First-principles data

Within PET-OMAD-S (machine-learned potential), a two-dimensional crystal of Ge4 S3 Se1 is found to have a mixing energy relative to isostructural GeSe and GeS sheets of 5.169 meV atom⁻¹.